ScAl$_2$GaO$_6$ [R3, #146] by SevenNet-0+D3(BJ) (machine-learned potential) → B$_0$ 209 GPa